Task: estimate the rev-vdW-DF2 result for the reaction Ni(CH2CCH2)* → Ni* + CH2CCH2* on Ni-terminated δ-Ni2Si(100) (axes b < a < c).
Answer: d(Ni–C) at the transition state for the bond being cleaved 2.54 Å, transition-state imaginary-mode wavenumber with immobile slab atoms, sign dropped 89 1/cm, q_ads(TS), net Bader charge -0.43 e and ΔZPE‡ (forward) -0.03 eV